Computed values

* antifluorite lithium sulfide (space group No. 225): DFT (PBE) static k value 8